Formula & Space group & Theory & Interband ε2 at 3 eV & Interband ε2 at 5 eV \\
\hline
AuF & Pnma & r2SCAN+rVV10 & 12 & 3.5 \\